Computed values

formula, symmetry, theory, shortest Co–neighbor distance in the first coordination shell [Å], longest Co bond length in the first coordination shell [Å]
IrCoSi2, P21, DFT-PBEsol, 2.335, 2.867
RuCoSi2, P21, DFT-PBEsol, 2.303, 2.837
CoCuTe3, C2/m, rev-vdW-DF2, 2.351, 2.579
monoclinic VCo2NiSi2, P2_1/m, DFT-PBEsol, 2.207, 2.753